Calculated properties

Crystal  Symmetry  Case  Functional  Remark  Defect formation energy [eV]
Al₃PAs₂  Cc  point defect V_{As}× (site 1 of 2), 36-atom cell, from the pure elements  GGA-PBE  doubtful: it includes the strain energy of another functional's geometry  3.8
zinc-blende BeSe  F-43m  point defect V_{Se}×, 32-atom cell, Be-rich  GGA-PBEsol  doubtful  3.2
ordered Si₀.₅Ge₀.₅  Pmma  point defect Liᵢ×, 32-atom cell, Ge-rich  revPBE  doubtful: it includes the strain energy of another functional's geometry  0.4
C  R-3m  point defect V_{C}× (site 1 of 2), 36-atom cell, from the pure elements  DFT-LDA  doubtful: it includes the strain energy of another functional's geometry  8.3
AlSrGe  P-6m2  point defect Al_{Ge}×, 24-atom cell, from the pure elements  SCAN  doubtful: it includes the strain energy of another functional's geometry  0.6
Al₄Sr  I4/mmm  point defect V_{Al}× (5-fold site), 45-atom cell, Al-rich  PET-OMat-S (machine-learned potential)  -  1.0
ordered W₀.₅Mo₀.₅SeTe  P3m1  point defect V_{Se}× (next to 3 Mo), 24-atom cell, from the pure elements  rev-vdW-DF2  -  3.3
ordered AuGa₁.₇₅Al₀.₂₅  Amm2  point defect V_{Ga}× (site 2 of 5), 24-atom cell, from the pure elements  PET-OMAD-S (machine-learned potential)  -  1.0